DFT results

a-SiO2 with a surface OH coverage of 4.1 per nm², reaction O-[C5H15N2Si]* + MoO2Cl2 → O-MoOCl2(O[C5H15N2Si])* at a full inhibitor layer of tris(dimethylamino)(methyl)silane (bound by SiMe(NMe2)3 + H* → SiC5H15N2* + C2H7N; 1.4 per nm²), in-plane cell area 1.45 nm²
functional: r2SCAN+rVV10
remark: not checked against measurements; a higher saddle may lie on the way; an unconfirmed saddle; one patch of a glass that a learned potential made; other bonds change too; the slab has a lower form
apparent activation energy relative to the separated reactants: -0.16 eV
activation energy Ea referenced to the adsorbed state: 0.48 eV